DFT results

According to PET-MAD-S 1.6 (machine-learned potential), zincblende magnesium selenide (+0.75% isotropic strain within the (111) plane) has a volume of 27 Å³ per atom.